DFT results

## TiGeSi (space group Fdd2), (110) surface, 8.5 Å film
PET-OMAD-S (machine-learned potential) results
surface energy: 1.72 J m-2

## Lu-Al compound LuAl₃ (space group P6₃/mmc), (0001) slab, 9.2 Å film
MACE-MPA-0 (machine-learned potential) results
surface energy: 1.12 J m-2

## Sc3Al2N5 (space group C2/m), (100) surface, 8.8 Å film
PET-OMAD-S (machine-learned potential) results
surface energy: 2.95 J m-2

## ordered CdS₀.₈Se₀.₂(112̄0) surface (space group R3m), 8.5 Å film
DFT-PBE results
surface energy: 0.32 J m-2

## beryllium zinc selenide (BeZnSe₂) (space group I4̄2d), (110) slab, 5.8 Å film
PET-MAD-S 1.6 (machine-learned potential) results
surface energy: 0.52 J m-2

## W3Mo2 (space group C2/m), (110) surface, 8.4 Å film
DFT-PBE results
remark: doubtful: it includes the strain energy of another functional's geometry
surface energy: 3.24 J m-2

## Au-Ga-Al compound AuGaAl (space group R3̄m), (112̄0) slab, 6.4 Å film
PET-MAD-S 1.6 (machine-learned potential) results
surface energy: 1.08 J m-2

## titanium iron sulfide (TiFeS₂) (space group P3̄m1), (101̄0) slab, 8.7 Å film
DFT-PBE results
surface energy: 0.62 J m-2

## zinc-blende MgSe (space group F-43m), (110) surface, 10.5 Å film
DFT-PBEsol results
surface energy: 0.51 J m-2

## Ni2Cu3 (space group C2/m), (001) surface, 4.0 Å film
MEAM (force field) results
surface energy: 1.80 J m-2

## AlYO3 (space group P3m1), (11-20) surface, 8.3 Å film
DFT-PBE results
remark: doubtful: it includes the strain energy of another functional's geometry
surface energy: 0.62 J m-2

## GaAl₂P₂As(112̄0) surface (space group P3m1), 3.9 Å film
MACE-MPA-0 (machine-learned potential) results
surface energy: 0.66 J m-2